Compound	Case	Theory	Remark	Result
the reaction MoOI2* → MoI2* + O* on Mo(321)	-	harmonic transition-state theory on RPBE//rev-vdW-DF2	the barrier may be far too high, as the path may not begin at the reactant's lowest pose	lg(k_rev/s⁻¹) at 300 °C, site-normalised, unit coverages 4.7
pristine Ru(0001)	surface Ru atom (bonded to 9 Ru, and to N of the adsorbate; 0.1 Å above the adsorbate-free surface's top heavy atom; one of 2 alike) beside intact adsorbed N2O, surface coverage 0.99 nm⁻²	PBEsol ΔSCF on r²SCAN+rVV10 geometries	at best metastable, as a reacted form is lower	EB(Ru 3d5/2) (EF = 0, calibrated to one experimental line) 279.84 eV; Ru 3d5/2 BE shift from the substrate signal -0.15 eV
amorphous InGaZnO4 with a low mass density of 5.24 g cm⁻³	O atom (bonded to 1 In and 2 Ga; 2.78 Å from the defect) at an O vacancy holding two H (charge +2; as one H on metal and a hydroxyl; the missing O was bonded to 2 Ga and 1 Zn; nearest metals Ga at 1.8 Å, Zn at 2.0 Å, Ga at 2.7 Å, Zn at 3.1 Å and Zn at 3.6 Å)	r²SCAN	not checked against measurements; a learned potential made the glass; without the cell's charged background, about 0.2 eV higher per unit of positive charge; with the core hole its sign may differ	O 1s binding energy shift in the initial-state approximation, relative to the O mean in the pristine film 0.08 eV; initial-state O 1s core-level binding energy shift relative to the same atom in the defect-free structure 0.10 eV
dissociation of InHI2 into InHI and I in the gas phase	-	PBE0-D3(BJ)//ωB97X-D3(BJ)	not checked against measurements	bond cleavage energy at 0 K 2.79 eV